Calculated properties

According to r²SCAN, Ti3CoB (Pm-3m) has a volumetric mass density of 4.71 g/cm³, an energy above the lowest-energy combination of other phases of 516 meV atom⁻¹, a cohesive energy of 5.00 eV atom⁻¹ and a density of states at the Fermi energy of 0.77 per eV per atom.

At the PBEsol level, cubic ZnGa2S4 (zinc thiogallate) (Fd-3m, cubic) shows a volumetric mass density of 4.31 g/cm³ and an energy above the lowest-energy combination of other phases of 79 meV atom⁻¹. In experiments on ZnGa2S4 (phase not stated), the density is 3.8 g/cm³ (defect chalcopyrite structure uncertain).

At the r²SCAN level, orthorhombic SrTeF6 (Pna2_1, orthorhombic) shows a volumetric mass density of 4.35 g/cm³, an energy above the lowest-energy combination of other phases of 18 meV atom⁻¹ and a cohesive energy of 4.16 eV atom⁻¹.

According to r²SCAN, rhombohedral Ni8Ga7Ge (R3, rhombohedral) has a volumetric mass density of 8.74 g/cm³, an energy above the lowest-energy combination of other phases of 1 meV atom⁻¹, a cohesive energy of 4.20 eV atom⁻¹ and a density of states at the Fermi energy of 0.15 per eV per atom.

According to r²SCAN, orthorhombic HfSn3 (Pmma, orthorhombic) has a volumetric mass density of 9.01 g/cm³, an energy above the lowest-energy combination of other phases of 95 meV atom⁻¹, a cohesive energy of 4.14 eV atom⁻¹ and a density of states at the Fermi energy of 0.41 per eV per atom.

At the r²SCAN level, orthorhombic BaSrZrO4 (Pmmn, orthorhombic) shows a volumetric mass density of 5.61 g/cm³, an energy above the lowest-energy combination of other phases of 35 meV atom⁻¹ and a cohesive energy of 6.37 eV atom⁻¹.

At the r²SCAN level, rhombohedral Ti2FeNi3ZnSn (R3m, rhombohedral) shows a volumetric mass density of 7.99 g/cm³, an energy above the lowest-energy combination of other phases of 97 meV atom⁻¹, a cohesive energy of 4.42 eV atom⁻¹ and a density of states at the Fermi energy of 0.61 per eV per atom.

According to r2SCAN+U, MgVO3 (Imma) has a volumetric mass density of 3.76 g/cm³ and an energy above the lowest-energy combination of other phases of 37 meV atom⁻¹.

At the r2SCAN+U level, monoclinic Cr5O9 (C2/c, monoclinic) shows a volumetric mass density of 4.96 g/cm³, an energy above the lowest-energy combination of other phases of 24 meV atom⁻¹ and a density of states at the Fermi energy of 0.27 per eV per atom.

According to r2SCAN+U, rhombohedral Mo2O3 (molybdenum sesquioxide) (R-3c, rhombohedral) has a volumetric mass density of 6.74 g/cm³ and an energy above the lowest-energy combination of other phases of 84 meV atom⁻¹.

At the r²SCAN level, Ca2Bi2O2Se3 (C2/m) shows a volumetric mass density of 6.13 g/cm³, an energy above the lowest-energy combination of other phases of 17 meV atom⁻¹ and a cohesive energy of 4.10 eV atom⁻¹.

At the r2SCAN+U level, FeInWO6 (P312) shows a volumetric mass density of 7.20 g/cm³ and an energy above the lowest-energy combination of other phases of 32 meV atom⁻¹.

According to r2SCAN+U, tetragonal Ni5SnF12 (I4_1md, tetragonal) has a volumetric mass density of 4.80 g/cm³ and an energy above the lowest-energy combination of other phases of 78 meV atom⁻¹.

According to r2SCAN+rVV10, orthorhombic CsRb2AuPb3Sn (Pmn2_1, orthorhombic) has a volumetric mass density of 6.40 g/cm³, an energy above the lowest-energy combination of other phases of -4 meV atom⁻¹ and a cohesive energy of 2.74 eV atom⁻¹.

According to r2SCAN+U, rhombohedral Mg2FeReO6 (R3, rhombohedral) has a volumetric mass density of 6.18 g/cm³, an energy above the lowest-energy combination of other phases of 54 meV atom⁻¹ and a density of states at the Fermi energy of 0.29 per eV per atom.

At the r²SCAN level, orthorhombic Pt2Cd2In3 (Cmc2_1, orthorhombic) shows a volumetric mass density of 9.98 g/cm³, an energy above the lowest-energy combination of other phases of 56 meV atom⁻¹, a cohesive energy of 3.38 eV atom⁻¹ and a density of states at the Fermi energy of 0.41 per eV per atom.

According to r²SCAN, cubic Cs2LiYF6 (Fm-3m, cubic) has a volumetric mass density of 4.64 g/cm³, an energy above the lowest-energy combination of other phases of 31 meV atom⁻¹ and a cohesive energy of 4.82 eV atom⁻¹.

At the r2SCAN+rVV10 level, Fr2Te (Pnma) shows a volumetric mass density of 6.11 g/cm³ and an energy above the lowest-energy combination of other phases of -126 meV atom⁻¹.

At the r2SCAN+rVV10 level, monoclinic VPdCuP2 (P2_1/m, monoclinic) shows a volumetric mass density of 6.86 g/cm³, a cohesive energy of 4.60 eV atom⁻¹ and a density of states at the Fermi energy of 0.50 per eV per atom.

According to r²SCAN, orthorhombic Sr9La6Al6Re4O35 (Immm, orthorhombic) has a volumetric mass density of 6.81 g/cm³, an energy above the lowest-energy combination of other phases of 38 meV atom⁻¹ and a cohesive energy of 6.26 eV atom⁻¹.

According to r²SCAN, triclinic Cu2Zr2O5 (P-1, triclinic) has a volumetric mass density of 6.29 g/cm³, an energy above the lowest-energy combination of other phases of 68 meV atom⁻¹, a cohesive energy of 6.31 eV atom⁻¹ and a density of states at the Fermi energy of 0.06 per eV per atom.

At the r²SCAN level, triclinic Fe6CN3 (P1, triclinic) shows a volumetric mass density of 6.47 g/cm³, an energy above the lowest-energy combination of other phases of 238 meV atom⁻¹, a cohesive energy of 4.86 eV atom⁻¹ and a density of states at the Fermi energy of 0.51 per eV per atom.

At the PBEsol level, tetragonal CoPd6AuSe4S4 (P-4, tetragonal) shows a volumetric mass density of 7.72 g/cm³, an energy above the lowest-energy combination of other phases of 112 meV atom⁻¹ and a density of states at the Fermi energy of 0.28 per eV per atom.

According to r2SCAN+rVV10, tetragonal GeSiSe4 (I-4c2, tetragonal) has a volumetric mass density of 4.26 g/cm³, an energy above the lowest-energy combination of other phases of 7 meV atom⁻¹ and a cohesive energy of 3.68 eV atom⁻¹.